[r²SCAN] eta-AuSn4 in Ccce, (010) face, thickness t = 11.8 Å (remark: doubtful): density of states within about 0.2 eV of the Fermi level = 0.459 states/eV per atom
[r²SCAN+rVV10] La2Ni4P3 in I-4m2, (100) face, thickness t = 5.9 Å: density of states within about 0.2 eV of the Fermi level = 0.671 states/eV per atom